lone Cu adatom on an Mg-doped Cu(100) surface (1/4 of top-layer sites substituted) by transition-state theory on PBEsol with r2SCAN+rVV10's prefactor (remark: not checked against measurements; the adatom is metastable, as it's lower once it enters or rearranges the surface; the added element's arrangement is assumed; the prefactor is assumed, and may be tenfold off) => exchange rate per path with a surface atom at 25 °C 1.9e+06 s⁻¹, exchange rate per path with a surface atom at 100 °C 4.1e+07 s⁻¹, exchange rate per path with a surface atom at 250 °C 1.3e+09 s⁻¹, exchange rate per path with a surface atom at 400 °C 9.3e+09 s⁻¹
lone Mo adatom on an Pt-doped Mo(110) surface (1/4 of top-layer sites substituted) by transition-state theory on RPBE with r2SCAN+rVV10's prefactor (remark: not checked against measurements; the added element's arrangement is assumed; the prefactor is assumed, and may be tenfold off) => exchange rate per path with a surface atom at 25 °C 0.00038 s⁻¹, exchange rate per path with a surface atom at 100 °C 0.58 s⁻¹, exchange rate per path with a surface atom at 250 °C 2400 s⁻¹, exchange rate per path with a surface atom at 400 °C 250000 s⁻¹
single Cu adatom on 1 ML pseudomorphic Ag/W(110) by transition-state theory on r2SCAN+rVV10 (remark: not checked against measurements; the clean slab's structure differs between functionals; the added element's arrangement is assumed; the prefactor is assumed, and may be tenfold off) => exchange rate per path with a surface atom at 25 °C 0.021 s⁻¹, exchange rate per path with a surface atom at 100 °C 14 s⁻¹, exchange rate per path with a surface atom at 250 °C 22000 s⁻¹, exchange rate per path with a surface atom at 400 °C 1.4e+06 s⁻¹